First-principles data

formula, system, functional, remark, result
HCO adsorbed on Ru(0001) precovered with 5.9 O per nm², 1.02 nm² cell, rev-vdW-DF2, -, "d(C_ads–Ru_surf), shortest 2.14 angstrom; d(O_ads–Ru_surf), shortest 2.07 angstrom; d(C–H) in the adsorbate 1.11 angstrom; d(C–O) in the adsorbate 1.29 angstrom"
CF2/RuO2(110) adsorption system with a bare substrate, "coverage 0.85 × 10¹⁴ cm⁻², molecular state", r2SCAN+rVV10, the slab's magnetism is unchecked; the slab's magnetism is probably much exaggerated, length of the shortest adsorbate-to-surface C-Ru bond 2.16 angstrom; length of the shortest adsorbate-to-surface C-O bond 1.35 angstrom; largest Δd(C-F) on adsorption 0.051 angstrom
CHNH on Al/Ru-terminated RuAl(110), -, rev-vdW-DF2, -, "d(C_ads–Ru_surf), shortest 2.02 angstrom; d(N_ads–Al_surf), shortest 1.94 angstrom; d(N_ads–Ru_surf), shortest 2.20 angstrom; d(C–H) in the adsorbate 1.10 angstrom; d(C–N) in the adsorbate 1.39 angstrom; d(N–H) in the adsorbate 1.03 angstrom"